DFT results

Within r2SCAN, hexagonal Ti6GeSi2 (space group P-62m, hexagonal) is found to have a lattice constant a of 6.901 Å, a cell length c of 3.459 Å, a density of 4.842 g/cm^3, a ⟨dNN⟩ of 2.594 Å and a separation of the closest pair of atoms of 2.512 Å.
Within PBEsol, a V(Fe)⁰ center in α-FeSO4 (36-atom supercell) (remark: doubtful: it relaxed to a cell whose proportions differ from the given one's by over 8%) is found to have a density of states within about 0.4 eV of the Fermi energy of 0.365 states/eV per atom, a spin polarization around the Fermi energy of -99.94 %, a total magnetization of the cell of 22 Bohr magnetons and a largest local magnetic moment (spin contribution) of 3.707 Bohr magnetons.
Within HSE06, a V(S)⁰ center (site 1 of 2) in monoclinic Mg3S2Se (space group Cc, monoclinic) (72-atom supercell) is found to have a calculated width of the largest electronic gap close to EF of 2.872 eV and a calculated energy of the lowest unoccupied state relative to the highest occupied state of 2.872 eV.
Within HSE06, rhombohedral InCsBr3(10-10) surface (space group R-3, rhombohedral) (film 9.4 angstroms in thickness) is found to have a conduction band minimum below the vacuum level of 3.93 eV.
Within BLYP, tetragonal Mo2Nb(110) surface (space group I4/mmm, tetragonal) (film 11.2 angstroms in thickness) (remark: doubtful: it includes the strain energy of another functional's geometry) is found to have a surface formation energy of 2.12 J/m².
hexagonal ZnCd2S3(10-10) surface (space group P63mc, hexagonal) (film 3.5 angstroms in thickness) was studied in PET-MAD-S 1.6 (machine-learned potential), where its surface formation energy equals 0.33 J/m².
Within r2SCAN+D3(BJ), monoclinic Mo4TaS10 (space group Cm, monoclinic) is found to have an avg. interlayer spacing of 6.041 Å.
An Ag(Ir) center (site 1 of 2) in tetragonal Al2CuIr2MnZr2 (space group P-4m2, tetragonal) (on 1 of 8 sublattice sites) was studied in r2SCAN, where its lattice constant a equals 4.412 Å, its cell length c equals 6.304 Å, its mean distance between the dopant and its 8 nearest neighbours equals 2.741 Å and its change in average atomic volume equals 0.837 %.
Within rev-vdW-DF2, trigonal Sn2GeBr6 (space group P-31m, trigonal) is found to have a compression modulus of 16 GPa.
A Pt(Bi)⁰ center in hexagonal BiPtBa (space group P-6m2, hexagonal) (24-atom supercell, referenced to the pure elements) was studied in HSE06 (remark: doubtful: it includes the strain energy of another functional's geometry), where its E_form equals 1.32 eV.
Within r2SCAN+SOC, tetragonal Zn4Pt5Mg(101) surface (space group P4/mmm, tetragonal) (film 8.5 angstroms in thickness) is found to have a calculated band gap of 0.00 eV.
Within r2SCAN, orthorhombic Al3Ni5 (space group Pbam, orthorhombic) is found to have a lattice constant a of 4.944 Å, a lattice parameter b of 9.791 Å, a cell length c of 3.747 Å, a density of 6.855 g/cm^3, a ⟨dNN⟩ of 2.417 Å and a separation of the closest pair of atoms of 2.381 Å. As measured, Al3Ni5 (Cmmm) has a density of 6.7 g/cm³.
Within r2SCAN, chalcopyrite BeGeN2(110) surface (film 8.9 angstroms in thickness) is found to have a surface formation energy of 2.32 J/m².
trigonal Au2Pd2Mo (space group P-3m1, trigonal) was studied in EAM (force field), where its lowest optical-branch frequency at the BZ center (negative for an imaginary mode) equals 35.24 1/cm.
A Cr(Zn) center in ilmenite-type ZnGeO3 (space group R-3, rhombohedral) (on 1 of 8 sublattice sites) was studied in r2SCAN+rVV10 (remark: doubtful: the k-mesh, or the interpolation on it, may be too coarse), where its total magnetization of the cell equals 3.925 Bohr magnetons.
An In(Al) center in tetragonal Al2GaLa5 (space group I4/mcm, tetragonal) (on 1 of 8 sublattice sites) was studied in r2SCAN, where its lattice constant a equals 8.679 Å, its cell length c equals 12.82 Å, its mean distance between the dopant and its 9 nearest neighbours equals 3.319 Å and its change in average atomic volume equals 0.596 %.
Within HSE12, orthorhombic Sc2Se(100) surface (space group Pnma, orthorhombic) (film 3.6 angstroms in thickness) is found to have an ionisation energy of 3.56 eV.
Within PBEsol, rhombohedral Ga6Y2La (space group R-3m, rhombohedral) is found to have a formation enthalpy of -0.71 eV per atom.
Within HLE17, the (010) surface of BeZnSe2 (space group Pmn21) (7.6 Å film) is found to have an ionisation energy of 7.14 eV.
A 2D sheet of monoclinic LuSbI6 (space group C2, monoclinic) (1L) was studied in r2SCAN+D4, where its ionisation energy equals 6.44 eV.
Hg substituting for Ag in AgNCO (space group P21/m) (1 in 8) was studied in r2SCAN+D3(BJ), where its total magnetization of the cell equals 1 Bohr magnetons and its largest local magnetic moment (spin contribution) equals 0.279 Bohr magnetons.
Within HSE12s, cubic CuAg2Mg(110) surface (space group Fm-3m, cubic) (film 8.9 angstroms in thickness) (remark: doubtful: it includes the strain energy of another functional's geometry) is found to have a surface formation energy of 0.92 J/m².
Within r2SCAN, the (001) surface of MgBi2O6 (space group P42/mnm) (9.8 Å film) is found to have a conduction band minimum below the vacuum level of 6.38 eV.
Within HSE06, the (11-20) surface of Ag3Cu2 (space group R-3m) (11.1 Å film) is found to have an E_vac − EF of 4.09 eV.